## missing O atom near the SiO₂-on-4H-SiC interface on the polar faces (model 3), 1.9 Å into the amorphous SiO2 from interface 1, the Si face, (0001), of 4H-SiC against SiO2, total charge 0, reaction: Si-Si + H2 → Si-H + H-Si
HISS results
remark: one path at one site in one model; not checked against measurements
ΔETS vs. neutral site + H₂(g): 2.02 eV
final-state energy, EFS, with the bare neutral site and H₂ in the gas phase as the energy zero: -0.92 eV